Computed values

a search for surface states (r²SCAN) predicts that YScO2Te (Cmcm) has a calculated part of the gap that surface states fill of 0.02 eV, a calculated reach of filled surface states into the gap of 0.02 eV and a calculated reach of empty surface states into the gap of 0.00 eV.